{"formula": "ScLa3O6", "sg": "No. 146", "case": "+1.6% (0001) biaxial strain", "xc": "PBEsol", "calculated smallest direct gap [eV]": 3.775}
{"formula": "Mg2PbSeTe2", "sg": "No. 44", "xc": "PET-OMAD-S (machine-learned potential)", "energy of formation [eV/atom]": -0.65}
{"formula": "layered α-lithium aluminium oxide", "case": "-1.2% (0001) biaxial strain", "xc": "PBEsol", "lowest optical phonon at the zone centre (negative if imaginary) [cm⁻¹]": 268.5, "mean electronic relative permittivity": 3.095}
{"formula": "WSiC2", "sg": "No. 156", "xc": "PET-OMat-S (machine-learned potential)", "remark": "without LO-TO splitting", "top optical phonon [cm-1]": 833}
{"formula": "AlGa2As3", "sg": "No. 8", "case": "Cm ordering, 50% unlike pairs", "xc": "PBE", "density [g/cm³]": 4.573, "mean distance to the nearest neighbour [Å]": 2.484, "lattice constant a [Å]": 21.09, "lattice constant b [Å]": 4.063, "lattice constant c [Å]": 7.030, "β of the conventional cell [°]": 109.4}
{"formula": "Sc2Zn3O6", "sg": "No. 160", "xc": "SevenNet-l3i5 (machine-learned potential)", "lowest optical phonon at the zone centre (negative if imaginary) [cm⁻¹]": 63.27}
{"formula": "Mo6InS8", "sg": "R-3", "case": "-1.5% biaxial strain in the (0001) plane", "xc": "PBEsol", "volume [Å³/atom]": 17.7}
{"formula": "ordered Ba0.5Ca0.5SnO3", "sg": "No. 123", "xc": "HSE06@PBE", "calculated band gap [eV]": 3.00}